r2SCAN+rVV10 predicts that Li2Ba5Sr4 (space group Pbam) has a largest atomic moment of 0.19 μB and a size of the spin polarisation at Fermi level of 0.00 %.

r²SCAN predicts that Ce3Os2Ge7 (space group Cmmm) has a volume of 20.4 Å³/atom.

r²SCAN predicts that a HfVW(031) slab (space group Imma) has a work function of 3.63 eV.

r2SCAN+rVV10 predicts that K2MgSnTe4 (space group I-42m) has an energy of formation of -0.91 eV/atom.

r2SCAN+rVV10 predicts that SnSe5 (space group C2/m) has a bulk modulus of 33 GPa.

r²SCAN predicts that Ca4AgIn12 (space group Im-3m) has a bulk modulus of 45 GPa.

r2SCAN+U predicts that Bi7Cu16TaO32 (space group C2) has a shear modulus of 53 GPa and a Young's modulus of 142 GPa.

r2SCAN+rVV10 gives ZrTi2Ga5 (space group P4/mbm) an energy of formation of -0.55 eV/atom.